DFT results

With r2SCAN meta-GGA, we obtain for Pd₈AgSn₂ (Immm) an energy of formation of -0.34 eV/atom. Calculations on Sr₄Sn₂Bi₅ (P2/m) with r2SCAN+rVV10 yield an energy of formation of -0.71 eV/atom. With r2SCAN meta-GGA, we obtain for CaCu₆As₄ (I4/mmm) an interband ε2 (0.5 eV) of 45, an interband ε2 (0.75 eV) of 25, an interband ε2 (1 eV) of 14, an interband ε2 (1.25 eV) of 13, an interband ε2 (1.5 eV) of 13 and an interband ε2 (2 eV) of 9.7. Calculations on TiFeRh₆ (P4/mmm) with r2SCAN meta-GGA yield a net moment of 0.00 μB/atom.